DFT (r2SCAN) gives Ru (Fm-3m) (in tension along [111], other stresses relaxed) a distance between the Ru-Ru neighbours that the load stretches most (at 0% tensile strain) of 2.676 Å, a distance between the Ru-Ru neighbours that the load stretches most (at 1% tensile strain) of 2.692 Å and a distance between the Ru-Ru neighbours that the load stretches most (at 2.5% tensile strain) of 2.717 Å.